{"formula": "Cr3Se4", "case": "sheet", "xc": "DFT-PBEsol", "electronic density of states near the Fermi level (within about 0.2 eV) [states/eV per atom]": 0.458, "degree of spin polarisation around EF [%]": 92.88, "maximum local spin moment [μB]": 3.285}
{"formula": "AgInGe2O6", "sg": "R-3", "xc": "SevenNet-0 (machine-learned potential)", "formation enthalpy [eV per atom]": -1.34}